DFT results

CsYbInSe3 (space group Cmcm) / r²SCAN+rVV10 / Yb 5d partial density of states at the Fermi level per eV per Yb atom 0.022 / Yb 4f partial density of states at the Fermi level per eV per Yb atom 2.81 / In 5s partial density of states at the Fermi level per eV per In atom 0.13 / In 5p partial density of states at the Fermi level per eV per In atom 0.042 / Se 4p partial density of states at the Fermi level per eV per Se atom 0.050
Sr4RuNbO8 (space group Cmmm) / hybrid DFT (HSE06) / calculated direct gap Eg^dir 1.63 eV
C12H12B2N4 (space group P21/c) / r²SCAN+rVV10 / mean Bader charge on carbon atoms 0.11 e / mean Bader charge on hydrogen atoms 0.18 e / mean Bader charge on boron atoms 1.43 e / mean Bader charge on nitrogen atoms -1.57 e
NpCoBeP2 (space group I-4m2) / DFT (r2SCAN) / unscreened intraband plasma energy 3.32 eV / lowest plasmon energy 18.33 eV / absorptance averaged over the solar spectrum in the opaque limit 47 % / T_lum (film thickness 10 nm) 28 % / mean interband ε″ (800–2500 nm) 28